MACE-MPA-0 (machine-learned potential) gives NaLiLu2O4 (I-4m2) (remark: without LO-TO splitting) a highest phonon wavenumber at q = 0 (without LO–TO splitting) of 445 cm^-1.
LDA predicts that sinoite (disilicon dinitride oxide) (at p = 4 GPa) has a lowest ω_opt(Γ) (< 0 if imaginary) of 209.0 cm^-1.